First-principles data

Task: estimate the r²SCAN result for Tl2SbAsO6 (P-31c).
Answer: density 6.64 g/cm³, energy above competing phases 14 meV/atom and cohesive energy 3.97 eV/atom

Task: estimate the r²SCAN result for Sc2Pt3Zn (P4/mmm).
Answer: density 12.44 g/cm³, energy above competing phases 20 meV/atom, cohesive energy 5.55 eV/atom and states at Fermi level 0.34 per eV per atom

Task: estimate the r²SCAN+U result for CrIrF6 (R-3).
Answer: density 6.29 g/cm³ and energy above competing phases 10 meV/atom

Q: What does r²SCAN+rVV10 give for filled β-cristobalite-type CsTaN2 (Fd-3m)?
A: The density is 6.53 g/cm³ and the cohesive energy is 5.84 eV/atom.

Task: estimate the r²SCAN+U result for TlNiF6 (P-1).
Answer: density 6.10 g/cm³ and energy above competing phases 22 meV/atom

Q: What does r²SCAN+rVV10 give for Tl2HgS2 (C2/m)?
A: The density is 7.99 g/cm³, the energy above competing phases is 48 meV/atom and the cohesive energy is 2.63 eV/atom.

Task: estimate the r²SCAN+rVV10 result for BaZnSiS4 (Ama2).
Answer: density 3.46 g/cm³, energy above competing phases 10 meV/atom and cohesive energy 4.40 eV/atom

Task: estimate the r²SCAN result for Zr3Tl (Pm-3m).
Answer: density 8.87 g/cm³, cohesive energy 4.94 eV/atom and states at Fermi level 0.739 per eV per atom

Task: estimate the r²SCAN result for AlPO4 (aluminum phosphate) (P63).
Answer: density 1.76 g/cm³, energy above competing phases 18 meV/atom and cohesive energy 5.90 eV/atom
When AlPO4 (berlinite (trigonal), P3121) is measured, the density is 2.62 g/cm³ (from lattice parameters).

Task: estimate the r²SCAN+U result for NaFeTc2O6 (R3).
Answer: density 5.64 g/cm³ and energy above competing phases 34 meV/atom

Q: What does r²SCAN+rVV10 give for Sr2TlN (P63/mmc)?
A: The density is 6.10 g/cm³ and the cohesive energy is 3.37 eV/atom.

Task: estimate the r²SCAN result for Tb2Ni3Sb4 (P-4m2).
Answer: density 8.62 g/cm³ and states at Fermi level 0.451 per eV per atom